Calculated properties

Within DFT-r2SCAN, BeCd3SeTe3 [Amm2, orthorhombic] (remark: without LO-TO splitting) is found to have a top zone-centre optical mode of 431 cm-1.

MgCdZn4Te6 [P3m1, trigonal] was studied in DFT (LDA), where its mh* (harmonic average over directions) equals 0.287 m0.

Within r2SCAN+rVV10, C5FeS5 [C2/c] (at 2 GPa) (remark: without LO-TO splitting) is found to have a top zone-centre optical mode of 1431 cm-1.

AuAg [R-3m, rhombohedral] was studied in EAM (force field), where its modulus of rigidity (Hill average) equals 34.11 GPa, its E_Hill equals 94.51 GPa, its structural energy difference relative to the I41/amd form equals -11.74 meV per atom, its νH equals 0.386, its polycrystalline longitudinal elastic wave velocity vl equals 3.482 km s⁻¹ and its vt (polycrystal) equals 1.503 km s⁻¹.